Simulation summary

Q: What does r2SCAN (VASP) give for Bi substituting for As at an extrinsic stacking fault (ESF) on (111) in gallium monoarsenide (GaAs) in F-43m (charge q = 0, vs. the same site in the bulk crystal) (remark: not checked against measurements)?
A: The E_seg (cubic stacking, 1.2 Å from the fault midplane toward the cation face) is -0.004 eV, the E_site (hexagonal stacking, 2.0 Å from the fault midplane toward the anion face) is -0.030 eV, the E_site at d = 4.5 Å from the fault center (cation-face side, hexagonal layer) is -0.029 eV, the segregation energy E_seg (negative if favorable) in locally cubic stacking, 5.3 Å from the fault center on the anion-face side is -0.008 eV and the segregation energy E_seg (negative if favorable) in locally cubic stacking, 8.6 Å from the fault center on the anion-face side is 0.000 eV.

Q: What does HSE06 on r2SCAN geometries (VASP) give for Pb on Si's site at the double Shockley stacking fault (6,2) on (0001) in SiC in P63mc (4H polytype, Zhdanov numbers counted towards the Si face, charge 0, relative to its hexagonal site in the bulk) (remark: not checked against measurements)?
A: The segregation energy E_seg (negative if favorable) in locally cubic stacking, 0.9 Å from the fault center on the anion-face side is 0.043 eV and the E_seg (cubic stacking, 1.6 Å from the fault midplane toward the cation face) is 0.042 eV.